Pt4In3Tl [Fmmm] / DFT (PBEsol) / computed bandgap energy 0.00 eV
Sn3PtS7Te [R3m], ε_[0001] = +1%, uniaxial / LC-ωPBE / computed bandgap energy 5.58 eV
ScNi4Cu [F-43m] / M06-SX / computed bandgap energy 0.00 eV
AgPbSeF [P4/nmm] / DFT (r2SCAN) / computed bandgap energy 1.52 eV
VNi3Se4 [P-42m], +2% equibiaxial strain in (001), other strain components zero / DFT (PBEsol) / computed bandgap energy 0.00 eV
Pr2Zr2O5S2 [I4/mmm], (001) plane strained biaxially by +3% / hybrid DFT (HSE06) / computed bandgap energy 3.30 eV
TiFeAs [P-62m] / PBEsol+SOC / computed bandgap energy 0.00 eV
Sn2As2Se5 [P-3m1], under +3% shear between [1-100] and [0001] / HSE03 / computed bandgap energy 0.28 eV
Nb2Co2Al [Immm] / DFT (r2SCAN) / computed bandgap energy 0.00 eV
Pt2CuAl4 [I4/mmm], constrained to the Co2CuAl4 lattice / DFT (r2SCAN) / computed bandgap energy 0.00 eV
MoMnIr2 [P4/mmm] / WC / computed bandgap energy 0.00 eV
Ta6FeBi2 [P-62m], constrained to the Zr6FeBi2 lattice / r2SCAN-L / computed bandgap energy 0.00 eV
BaDyO6I [P312] / SCAN+rVV10 / computed bandgap energy 0.00 eV
WSe3O12 [C2], ε_[001] = +1%, uniaxial / hybrid DFT (HSE06) / computed bandgap energy 1.59 eV
TiIrCo4 [F-43m], ε_[001] = -1.2%, uniaxial / DFT (r2SCAN) (remark: doubtful) / computed bandgap energy 0.00 eV
MgIn2SnAs4 [Fmm2] / hybrid DFT (HSE06) / computed bandgap energy 0.90 eV